| compound | symmetry | system | functional | result |
|---|---|---|---|---|
| GaCoU | P-62m, no. 189 | ε_biax = +0.8% in the (0001) plane | optB88-vdW+SOC | density of states within about 0.2 eV of the Fermi level 1.496 states/eV per atom; largest spin moment on one atom 1.058 μB; largest orbital moment on one atom, in size 1.050 μB |
| Au4Pd3Ti2 | C2/m, no. 12 | at the lattice parameters of Hf2Pd3Au4 | r²SCAN | density of states within about 0.2 eV of the Fermi level 0.460 states/eV per atom |
| PtCo2Ti3Si3 | Cm, no. 8 | +1% axial strain in the [001] direction | r²SCAN | density of states within about 0.2 eV of the Fermi level 0.659 states/eV per atom; energy relative to the unstrained cell 0.702 meV/atom; uniaxial stress, positive in tension 1.711 GPa |
| AuPd | Pm-3m, no. 221 | - | GGA-PBEsol | density of states within about 0.2 eV of the Fermi level 0.735 states/eV per atom; mean Fermi velocity 4.392 10⁵ m/s |